PBEsol run on MgPbCdSnTe4 (P2/m) (remark: without LO-TO splitting) finished: highest zone-center phonon frequency = 179 cm-1